Calculated properties

crystal & symmetry & expt. & method & result \\
\hline
triclinic C14H26Cl8Cu2N4O2 & P-1 & - & r2SCAN+rVV10 shifted to the HSE06 gap & refractive index at 589 nm in a direction 52° from the b axis 1.63; principal refractive index at 589 nm (axis inclined 40° to c) 1.77; refractive index at 589 nm in a direction 38° from the b axis 1.78 \\
monoclinic YbTaO4 (ytterbium orthotantalate) & C2/c & - & r2SCAN shifted to the HSE06 gap & index of refraction at 58° to the a-axis for a wavelength of 589 nm 1.94; refractive index for 589 nm light polarised parallel to the b-axis 1.95; principal refractive index at 589 nm (axis inclined 17° to c) 2.01 \\
hexagonal RbLu(SeO3)2 & P63mc & - & r2SCAN shifted to the HSE06 gap & ordinary index n_o at 589 nm (E ⊥ c) 1.82; index of refraction along c at a wavelength of 589 nm 1.66 \\
tetragonal BaLaNiRuO6 & I-4 & - & r2SCAN+U shifted to the HSE06 gap & ordinary index n_o at 589 nm (E ⊥ c) 2.58; index of refraction along c at a wavelength of 589 nm 2.60 \\
monoclinic lithium lead uranium sulfide Li2Pb3US6 & C2/m & - & r2SCAN shifted to the HSE06 gap & index of refraction at 3° to the a-axis for a wavelength of 589 nm 2.72; refractive index for 589 nm light polarised parallel to the b-axis 2.75; refractive index at 589 nm approximately along c* 2.89 \\
tetragonal magnesium zinc oxide Mg3ZnO4 & P4/mmm & - & r2SCAN shifted to the HSE06 gap & ordinary index n_o at 589 nm (E ⊥ c) 1.81; index of refraction along c at a wavelength of 589 nm 1.80 \\
Li2AgNiCl6 & P1 & - & r2SCAN+U shifted to the HSE06 gap & index of refraction at 63° to the a-axis for a wavelength of 589 nm 1.82; principal refractive index at 589 nm (axis inclined 47° to c) 2.75; refractive index at 589 nm in a direction 29° from the b axis 2.80 \\
orthorhombic francium zinc nickel fluoride FrZnNiF6 & Imma & - & r2SCAN+U shifted to the HSE06 gap & a-axis refractive index at 589 nm 1.79; refractive index for 589 nm light polarised parallel to the b-axis 1.65; index of refraction along c at a wavelength of 589 nm 1.79 \\
rhombohedral cesium rubidium potassium chloride Cs4RbK3Cl8 & R-3m & - & r2SCAN+rVV10 shifted to the HSE06 gap & ordinary index n_o at 589 nm (E ⊥ c) 1.58; index of refraction along c at a wavelength of 589 nm 1.59 \\
trigonal magnesium zinc chloride Mg2ZnCl6 & P-31m & - & r2SCAN+rVV10 shifted to the HSE06 gap & ordinary index n_o at 589 nm (E ⊥ c) 1.79; index of refraction along c at a wavelength of 589 nm 1.76 \\
Ni6OF11 & Amm2 & - & r2SCAN+U shifted to the HSE06 gap & a-axis refractive index at 589 nm 1.68; refractive index for 589 nm light polarised parallel to the b-axis 1.58; index of refraction along c at a wavelength of 589 nm 1.72 \\
trigonal Fr3Sb2Br9 & P-3m1 & - & r2SCAN+rVV10 shifted to the HSE06 gap & ordinary index n_o at 589 nm (E ⊥ c) 2.43; index of refraction along c at a wavelength of 589 nm 2.44 \\
trigonal rubidium strontium bismuth chloride RbSrBiCl6 & P-31c & - & r2SCAN+rVV10 shifted to the HSE06 gap & ordinary index n_o at 589 nm (E ⊥ c) 1.80; index of refraction along c at a wavelength of 589 nm 1.78 \\
sinkankasite (MnAl(HPO4)2(OH)·6H2O) & - & - & r2SCAN+U+rVV10 shifted to the HSE06 gap & index of refraction at 589 nm for light polarized almost perpendicular to the ac-plane 1.53; index of refraction at 48° to the a-axis for a wavelength of 589 nm 1.55; principal refractive index at 589 nm (axis inclined 31° to c) 1.55 \\
Sr2LaPaS6 & R3 & - & r2SCAN+rVV10 shifted to the HSE06 gap & ordinary index n_o at 589 nm (E ⊥ c) 2.41; index of refraction along c at a wavelength of 589 nm 2.40 \\
orthorhombic radium iron nitride RaFeN3 & Cmcm & - & r2SCAN shifted to the HSE06 gap & a-axis refractive index at 589 nm 4.53; refractive index for 589 nm light polarised parallel to the b-axis 3.01; index of refraction along c at a wavelength of 589 nm 3.35 \\
orthorhombic strontium thorium bromide SrThBr6 & Pmma & - & r2SCAN+rVV10 shifted to the HSE06 gap & a-axis refractive index at 589 nm 2.10; refractive index for 589 nm light polarised parallel to the b-axis 2.14; index of refraction along c at a wavelength of 589 nm 2.07 \\
monoclinic V2O5 (vanadia) & C2/m & V2O5 (Pmmn): refractive index = 2.42 & r2SCAN+rVV10 shifted to the HSE06 gap & refractive index for 589 nm light polarised parallel to the b-axis 2.32; principal refractive index at 589 nm (axis inclined 44° to c) 2.34; index of refraction at 44° to the a-axis for a wavelength of 589 nm 2.49 \\
Li3BiBr6 & C2 & - & r2SCAN+rVV10 shifted to the HSE06 gap & refractive index at 589 nm approximately along c* 2.13; index of refraction at 4° to the a-axis for a wavelength of 589 nm 2.17; refractive index for 589 nm light polarised parallel to the b-axis 2.19 \\
triclinic C12H8CdN8S2 & P-1 & - & r2SCAN+rVV10 shifted to the HSE06 gap & refractive index at 589 nm in a direction 33° from the b axis 1.63; principal refractive index at 589 nm (axis inclined 34° to c) 1.85; index of refraction at 39° to the a-axis for a wavelength of 589 nm 2.23 \\
orthorhombic C4H5BrN2S & Pca21 & - & r2SCAN+rVV10 shifted to the HSE06 gap & a-axis refractive index at 589 nm 2.16; refractive index for 589 nm light polarised parallel to the b-axis 1.84; index of refraction along c at a wavelength of 589 nm 1.98 \\
rhombohedral potassium protactinium arsenide KPaAs2 & R-3m & - & r2SCAN+rVV10 shifted to the HSE06 gap & ordinary index n_o at 589 nm (E ⊥ c) 5.26; index of refraction along c at a wavelength of 589 nm 3.16 \\
SbF3 & Imm2 & SbF3 (Ama2): refractive index = 1.62 (at 589 nm, middle principal value), refractive index = 1.574 (at 589 nm, least principal value) & r2SCAN+rVV10 shifted to the HSE06 gap & a-axis refractive index at 589 nm 1.76; refractive index for 589 nm light polarised parallel to the b-axis 1.73; index of refraction along c at a wavelength of 589 nm 1.64 \\
orthorhombic Bi2TeO6 & Cmce & - & r2SCAN shifted to the HSE06 gap & a-axis refractive index at 589 nm 2.31; refractive index for 589 nm light polarised parallel to the b-axis 2.30; index of refraction along c at a wavelength of 589 nm 2.37 \\
trigonal cesium silver cerium chloride CsAgCeCl6 & P-31c & - & r2SCAN+rVV10 shifted to the HSE06 gap & ordinary index n_o at 589 nm (E ⊥ c) 2.31; index of refraction along c at a wavelength of 589 nm 1.83 \\
monoclinic C4H5N5O4 & Pc & - & r2SCAN+rVV10 shifted to the HSE06 gap & principal refractive index at 589 nm (axis inclined 39° to c) 1.52; index of refraction at 48° to the a-axis for a wavelength of 589 nm 2.20; refractive index for 589 nm light polarised parallel to the b-axis 2.76 \\
orthorhombic magnesium protactinium oxide MgPa2O6 & Pnnm & - & r2SCAN shifted to the HSE06 gap & a-axis refractive index at 589 nm 1.97; refractive index for 589 nm light polarised parallel to the b-axis 2.03; index of refraction along c at a wavelength of 589 nm 2.02 \\
tetragonal rubidium sodium chromium oxide RbNa2CrO4 & I-42m & - & r2SCAN+U shifted to the HSE06 gap & ordinary index n_o at 589 nm (E ⊥ c) 1.78; index of refraction along c at a wavelength of 589 nm 1.75 \\
rhombohedral C18H6Ca3O12 & R-3 & - & r2SCAN+rVV10 shifted to the HSE06 gap & ordinary index n_o at 589 nm (E ⊥ c) 1.96; index of refraction along c at a wavelength of 589 nm 1.52 \\
monoclinic barium lanthanum aluminum oxide Ba3LaAl2O8 & P2/c & - & r2SCAN shifted to the HSE06 gap & refractive index for 589 nm light polarised parallel to the b-axis 1.84; index of refraction at 9° to the a-axis for a wavelength of 589 nm 1.91; refractive index at 589 nm approximately along c* 2.39 \\
monoclinic cesium silver vanadium bromide CsAgVBr6 & C2 & - & r2SCAN+U+rVV10 shifted to the HSE06 gap & index of refraction at 32° to the a-axis for a wavelength of 589 nm 1.67; principal refractive index at 589 nm (axis inclined 36° to c) 2.15; refractive index for 589 nm light polarised parallel to the b-axis 3.40 \\
monoclinic magnesium protactinium iodide MgPaI6 & C2/m & - & r2SCAN+rVV10 shifted to the HSE06 gap & refractive index for 589 nm light polarised parallel to the b-axis 2.03; principal refractive index at 589 nm (axis inclined 53° to c) 2.09; index of refraction at 34° to the a-axis for a wavelength of 589 nm 2.11 \\